DFT results

Formula & Symmetry & Functional & Result \\
\hline
C$_{13}$H$_{13}$NO$_{3}$S & #4 & r²SCAN+rVV10 & 2p orbital population per N atom (occupied states) 3.8; centroid of the occupied N 2p PDOS (E$_{VBM}$ = 0) -4.45 eV; 3p orbital population per S atom (occupied states) 1.5; centroid of the occupied S 3p PDOS (E$_{VBM}$ = 0) -7.27 eV \\
Hg3(AsO4)2 & P21/c & r2SCAN & 5d orbital population per Hg atom (occupied states) 9.8; centroid of the occupied Hg 5d PDOS (E$_{VBM}$ = 0) -4.74 eV; 4s orbital population per As atom (occupied states) 0.5; centroid of the occupied As 4s PDOS (E$_{VBM}$ = 0) -8.61 eV; 4p orbital population per As atom (occupied states) 1.2; centroid of the occupied As 4p PDOS (E$_{VBM}$ = 0) -4.67 eV \\
C6H24F6N2O2Sn & C2/m & r²SCAN+rVV10 & 5p orbital population per Sn atom (occupied states) 0.7; centroid of the occupied Sn 5p PDOS (E$_{VBM}$ = 0) -3.54 eV; 2p orbital population per C atom (occupied states) 3.2; centroid of the occupied C 2p PDOS (E$_{VBM}$ = 0) -3.30 eV; 2p orbital population per O atom (occupied states) 5.0; centroid of the occupied O 2p PDOS (E$_{VBM}$ = 0) -2.28 eV \\
La$_{4}$SnBiSe$_{2}$ & #10 & r²SCAN+rVV10 & 5d orbital population per La atom (occupied states) 2.0; E$_{F}$-referenced center of mass of the occupied La 5d partial DOS -2.57 eV; 4f orbital population per La atom (occupied states) 0.2; E$_{F}$-referenced center of mass of the occupied La 4f partial DOS -1.86 eV; 5s orbital population per Sn atom (occupied states) 1.3; E$_{F}$-referenced center of mass of the occupied Sn 5s partial DOS -6.79 eV \\
Fr$_{2}$CrVS$_{4}$ & #70 & r²SCAN+rVV10 & 3d orbital population per Cr atom (occupied states) 4.9; centroid of the occupied Cr 3d PDOS (E$_{VBM}$ = 0) -2.22 eV; 3d orbital population per V atom (occupied states) 3.7; centroid of the occupied V 3d PDOS (E$_{VBM}$ = 0) -2.67 eV; 3p orbital population per S atom (occupied states) 4.8; centroid of the occupied S 3p PDOS (E$_{VBM}$ = 0) -3.31 eV \\
cobalt tetraphosphide & #14 & r2SCAN & 3d orbital population per Co atom (occupied states) 7.9; E$_{F}$-referenced center of mass of the occupied Co 3d partial DOS -2.57 eV; 3p orbital population per P atom (occupied states) 3.4; E$_{F}$-referenced center of mass of the occupied P 3p partial DOS -5.36 eV \\
VCrFeSi & #216 & r2SCAN & 3d orbital population per V atom (occupied states) 3.9; E$_{F}$-referenced center of mass of the occupied V 3d partial DOS -2.64 eV; 3d orbital population per Cr atom (occupied states) 5.4; E$_{F}$-referenced center of mass of the occupied Cr 3d partial DOS -2.08 eV; 3d orbital population per Fe atom (occupied states) 7.0; E$_{F}$-referenced center of mass of the occupied Fe 3d partial DOS -2.40 eV \\
C$_{13}$H$_{19}$ClGeN$_{2}$ & #2 & r²SCAN+rVV10 & 2p orbital population per N atom (occupied states) 3.5; centroid of the occupied N 2p PDOS (E$_{VBM}$ = 0) -4.89 eV; 1s orbital population per H atom (occupied states) 0.7; centroid of the occupied H 1s PDOS (E$_{VBM}$ = 0) -5.55 eV; 4s orbital population per Ge atom (occupied states) 1.6; centroid of the occupied Ge 4s PDOS (E$_{VBM}$ = 0) -5.43 eV \\